Calculated properties

crystal & symmetry & system & functional & result \\
\hline
tetragonal Li3InMn4Sn4 & I4mm, No. 107 & - & HSE12s & N(E) within ~0.4 eV of EF 0.294 states/eV per atom; spin polarization near the Fermi level 26.42 %; max. atomic spin moment ms 4.599 Bohr magnetons \\
trigonal Zr4Te7Se & P3m1, No. 156 & - & HSE06+D3(BJ) & N(E) within ~0.4 eV of EF 0.151 states/eV per atom \\
monoclinic Ta4V4AlSn3 & P2/m, No. 10 & - & r2SCAN+D3(BJ) & N(E) within ~0.4 eV of EF 0.735 states/eV per atom; mixing energy relative to TaVSn and TaVAl in the Imma structure -6.175 meV per atom \\
AuAg3 & Fmmm & - & BEEF-vdW & N(E) within ~0.4 eV of EF 0.274 states/eV per atom \\
Nd2Ir3Pt & R-3m & - & DFT-LDA & N(E) within ~0.4 eV of EF 3.072 states/eV per atom; spin polarization near the Fermi level 81.14 %; max. atomic spin moment ms 3.174 Bohr magnetons \\
monoclinic W2Nb2S4Te3Se & Pm, No. 6 & - & DFT-LDA & N(E) within ~0.4 eV of EF 0.428 states/eV per atom \\
orthorhombic CaMgNb2B8 & Immm, No. 71 & - & HSEsol & N(E) within ~0.4 eV of EF 0.174 states/eV per atom \\
cubic Au4In7Cu & P-43m, No. 215 & - & AM05 & N(E) within ~0.4 eV of EF 0.378 states/eV per atom \\
Y3Au2Zn & P4/mmm & - & HSE06 hybrid DFT & N(E) within ~0.4 eV of EF 0.513 states/eV per atom \\
monoclinic Co2InGe2 & C2/m, No. 12 & - & HISS & N(E) within ~0.4 eV of EF 0.238 states/eV per atom \\
orthorhombic PtPd2Zn & Pmmm, No. 47 & - & GGA-PBEsol & N(E) within ~0.4 eV of EF 0.826 states/eV per atom; G_VRH 51.54 GPa; Hill-averaged Young's modulus 142.6 GPa; max. Γ phonon freq. (computed cell) 251.4 1/cm; polycrystalline Poisson's ratio ν (Hill average) 0.383; isotropic aggregate VP 4.457 km/s \\
trigonal In6N3PAs2 & P31m, No. 157 & 8 GPa & r2SCAN meta-GGA & N(E) within ~0.4 eV of EF 0.120 states/eV per atom \\